1. CsCu₄Se₃ (P4/mmm): DFT-r2SCAN volume 21.1 Å³ per atom
2. ScNbP₂I₂ (Pm): PBE+D3(BJ) density 4.689 g/cm³, mean distance to the nearest neighbour 2.583 Å, lattice constant a 6.327 Å, lattice constant b 3.783 Å, lattice constant c 6.726 Å, β of the conventional cell 93.94 °